Computed values

According to PBEsol, Hf4TiCN4 (R3m) has a lattice constant a of 3.165 Å, a lattice constant c of 38.48 Å, a density of 12.38 g/cm³, a mean distance to the nearest neighbour of 2.220 Å, a shortest distance from Hf to its first shell of neighbours of 2.217 Å and a longest distance from Hf to its first shell of neighbours of 2.279 Å.

At the PBEsol level, ordered PbS0.5Se0.5 (R-3m, no. 166) shows a bulk modulus of 57 GPa.

At the r2SCAN level, FeSn3O2F10 (C2/m) shows a largest spin moment on one atom of 4.230 μB.

According to PBEsol, CoNi3GeSi3 (Pm, no. 6) (shear strain of +6.75% between the [100] and [010] directions) has a density of states within about 0.2 eV of the Fermi level of 0.280 states/eV per atom, an energy relative to the unstrained cell of 24.43 meV/atom and a shear stress of 9.546 GPa.

According to HSE06, AlScO3 (C2/m, no. 12) has a theoretical band gap of 6.18 eV.

According to LDA, Li2TaNbO6 (R3) has a hole mass (harmonic mean over directions) of 2.513 m_e.

According to HSE06@PBE, antimony selenide (Sb2Se3) (Pnma, no. 62) (uniaxial [001] strain of -3%) has a theoretical smallest direct gap of 1.173 eV. As measured, unstrained Sb2Se3 (orthorhombic, Pnma) has a smallest direct gap of 1.17 eV (298 K).

According to PET-OMat-S (machine-learned potential), AgLi5AlSn (R3m) has a formation energy of -0.26 eV/atom.

At the LDA level, ZnCu3S4 (P4mm) shows a density of states within about 0.2 eV of the Fermi level of 0.369 states/eV per atom.

At the PBEsol level, 2H-gallium antimonide shows a lowest optical phonon at the zone centre (negative if imaginary) of 37.04 cm⁻¹.

At the GLLB-SC level, InAlO3 (Imma, no. 74) (-1% biaxial strain parallel to (010)) shows a theoretical band gap of 3.73 eV.

At the MACE-MPA-0 (machine-learned potential) level, Mn2ZrTiO6 (R3, no. 146) shows a shear modulus (Hill average) of 48.96 GPa, a Young's modulus (Hill average) of 132.4 GPa, an elastic constant C11 of 254.7 GPa, an elastic constant C12 of 139.1 GPa, an elastic constant C13 of 96.90 GPa and an elastic constant C33 of 196.8 GPa.

At the MACE-MPA-0 (machine-learned potential) level, TiMoN2 (P-3m1, no. 164) (uniaxial [1-100] strain of +1%) shows a volume of 10.0 Å³/atom.

According to HSE06@PBE, a freestanding sheet of WSeTe (+2.25% uniaxial strain along the shortest lattice vector, other dimensions fixed) has a theoretical band gap of 1.82 eV.

According to PBE, CaMgNb2P4 (P4/mmm, no. 123) has a bulk modulus of 110 GPa.

According to GFN1-xTB (tight binding), SnGe (Pm) has a volume of 28.3 Å³/atom.